compound, case, theory, remark, result
bare TiN(100) slab, "tricarbonyl(cycloheptatriene)molybdenum adsorbed on a full inhibitor layer of trimethoxy(propyl)silane (bound by Si(nPr)(OMe)3 → SiC5H13O2* + CH3O*; 1.7 per nm²), lateral cell area: 1.78 nm²", optB88-vdW//r²SCAN+rVV10, not checked against measurements, non-dissociative adsorption energy (negative if bound) -1.00 eV
amorphous HfO2 surface with an OH density of 6.7 nm⁻², "HfCl4 adsorbed on a full inhibitor layer of methanethiol (bound by MeSH + OH* → CH3S* + H2O; 3.3 per nm²), lateral cell area: 1.19 nm²", r²SCAN+rVV10, one patch of a glass that a learned potential made, "shortest Cl–H distance between the molecule and the surface (Cl in the molecule, H in the surface) 2.27 angstrom; shortest Hf–O distance between the molecule and the surface (Hf in the molecule, O in the surface) 2.50 angstrom; d(Hf_mol···S_inh), shortest 2.62 angstrom; height of the precursor's Hf relative to the undisturbed layer's topmost non-H atom -0.2 angstrom; sum of the Bader net atomic charges over the adsorbed molecule -0.17 e"